[r2SCAN+rVV10] orthorhombic Ca2GeS4 [#70]: electron DOS effective mass = 0.83 m_e, NC (300 K) = 1.9e+19 cm⁻³, gap to the next-higher conduction band = 0.26 eV, mh* = 1.1 m_e, hole DOS effective mass = 1.8 m_e, valence-band effective DOS at 300 K = 6.1e+19 cm⁻³
[DFT-r2SCAN] hexagonal CaIr [#194]: E_f = -0.44 eV per atom
[r2SCAN+rVV10] triclinic C4H8N10O6 [#2]: E_f = -0.13 eV per atom
[r2SCAN+rVV10] monoclinic K2ReBr6 [#12]: electron DOS effective mass = 2.6 m_e, NC (300 K) = 1.1e+20 cm⁻³, energy of the next same-spin conduction band above the lowest conduction band = 0.15 eV, mh* = 2.0 m_e, hole DOS effective mass = 3.1 m_e, valence-band effective DOS at 300 K = 1.4e+20 cm⁻³